Simulation summary

Mn₃WO₆ (R-3, no. 148) by r2SCAN+U → vibrational free energy (50 K) 60 meV/atom, vibrational free energy (100 K) 58 meV/atom, vibrational free energy (200 K) 47 meV/atom, vibrational free energy (298 K) 28 meV/atom, vibrational free energy (600 K) -66 meV/atom, vibrational free energy (1000 K) -248 meV/atom
BaZnCl₄ (Pnna, no. 52) by r2SCAN+rVV10 → vibrational free energy (50 K) 26 meV/atom, vibrational free energy (100 K) 20 meV/atom, vibrational free energy (200 K) -5 meV/atom, vibrational free energy (298 K) -41 meV/atom, vibrational free energy (600 K) -193 meV/atom, vibrational free energy (1000 K) -456 meV/atom
GdV(PO₄)₂ (C2, no. 5) by r2SCAN+U → vibrational free energy (50 K) 90 meV/atom, vibrational free energy (100 K) 89 meV/atom, vibrational free energy (200 K) 81 meV/atom, vibrational free energy (298 K) 68 meV/atom, vibrational free energy (600 K) -5 meV/atom, vibrational free energy (1000 K) -154 meV/atom
PdGe₂ (Fm-3m, no. 225) by r²SCAN → vibrational free energy (50 K) 23 meV/atom, vibrational free energy (100 K) 17 meV/atom, vibrational free energy (200 K) -8 meV/atom, vibrational free energy (298 K) -45 meV/atom, vibrational free energy (600 K) -201 meV/atom, vibrational free energy (1000 K) -467 meV/atom
Ru2Si (Pnma) by r²SCAN → vibrational free energy (50 K) 42 meV/atom, vibrational free energy (100 K) 40 meV/atom, vibrational free energy (200 K) 27 meV/atom, vibrational free energy (298 K) 4 meV/atom, vibrational free energy (600 K) -107 meV/atom, vibrational free energy (1000 K) -312 meV/atom
CdGa₂SnAs₄ (I-42m, no. 121) by r2SCAN+rVV10 → vibrational free energy (50 K) 29 meV/atom, vibrational free energy (100 K) 24 meV/atom, vibrational free energy (200 K) 3 meV/atom, vibrational free energy (298 K) -29 meV/atom, vibrational free energy (600 K) -171 meV/atom, vibrational free energy (1000 K) -417 meV/atom
Y2O2(CN2) (P-3m1) by r²SCAN → vibrational free energy (50 K) 86 meV/atom, vibrational free energy (100 K) 85 meV/atom, vibrational free energy (200 K) 77 meV/atom, vibrational free energy (298 K) 61 meV/atom, vibrational free energy (600 K) -19 meV/atom, vibrational free energy (1000 K) -178 meV/atom
BaCa2Y6O12 (P-6) by r²SCAN → vibrational free energy (50 K) 54 meV/atom, vibrational free energy (100 K) 52 meV/atom, vibrational free energy (200 K) 41 meV/atom, vibrational free energy (298 K) 22 meV/atom, vibrational free energy (600 K) -75 meV/atom, vibrational free energy (1000 K) -261 meV/atom
Ba₂N₂I (C2/c, no. 15) by r2SCAN+rVV10 → vibrational free energy (50 K) 43 meV/atom, vibrational free energy (100 K) 38 meV/atom, vibrational free energy (200 K) 16 meV/atom, vibrational free energy (298 K) -16 meV/atom, vibrational free energy (600 K) -154 meV/atom, vibrational free energy (1000 K) -393 meV/atom
monoclinic PrSc₃(BO₃)₄ by r²SCAN → vibrational free energy (50 K) 97 meV/atom, vibrational free energy (100 K) 96 meV/atom, vibrational free energy (200 K) 89 meV/atom, vibrational free energy (298 K) 77 meV/atom, vibrational free energy (600 K) 7 meV/atom, vibrational free energy (1000 K) -136 meV/atom
K₂Ca₃Si₃O₁₀ (C2/c, no. 15) by r²SCAN → vibrational free energy (50 K) 76 meV/atom, vibrational free energy (100 K) 74 meV/atom, vibrational free energy (200 K) 65 meV/atom, vibrational free energy (298 K) 49 meV/atom, vibrational free energy (600 K) -36 meV/atom, vibrational free energy (1000 K) -202 meV/atom
KCr₅S₈ (C2/m, no. 12) by r²SCAN → vibrational free energy (50 K) 44 meV/atom, vibrational free energy (100 K) 42 meV/atom, vibrational free energy (200 K) 30 meV/atom, vibrational free energy (298 K) 8 meV/atom, vibrational free energy (600 K) -100 meV/atom, vibrational free energy (1000 K) -302 meV/atom